DFT results

Task: estimate the HSE06 result for the (Nb_Hf + Zr_Hf) complex in m-HfO₂ (charge 0, spin 1/2, about C1 symmetry, nucleus: Hf with 7 O at 2.04 to 2.26 Å, 3.29 Å from the atom with the most spin) (remark: hardly checked against measurements for such a metal; the isotropic part lacks core polarization).
Answer: isotropic ¹⁷⁷Hf hyperfine coupling a 7.09 MHz and axial ¹⁷⁷Hf hyperfine coupling b (A∥ = a + 2b) 0.29 MHz